{"formula": "lead metaniobate", "sg": "P3̄", "xc": "r2SCAN+rVV10", "E_form [eV per atom]": -2.62}
{"formula": "NaGaI2", "sg": "Cmcm", "xc": "r2SCAN+rVV10", "E_form [eV per atom]": -0.86}
{"formula": "Li₃MgPd₂Si₂", "sg": "R3m", "xc": "DFT (r2SCAN)", "E_form [eV per atom]": -0.53}
{"formula": "CsNb₂HO₅", "sg": "Imm2", "case": "non-spin-polarized", "xc": "DFT (r2SCAN)", "E_form [eV per atom]": -2.42}
{"formula": "CsCuSnS₃", "sg": "P222₁", "xc": "DFT (r2SCAN)", "E_form [eV per atom]": -0.73}
{"formula": "LaIrAs", "sg": "P2₁3", "xc": "r2SCAN+rVV10", "E_form [eV per atom]": -1.09}
{"formula": "VO₂F·H₂O", "sg": "Cm", "xc": "r2SCAN+rVV10", "E_form [eV per atom]": -1.94}
{"formula": "CaSn2", "sg": "P63mc", "xc": "DFT (r2SCAN)", "E_form [eV per atom]": -0.53}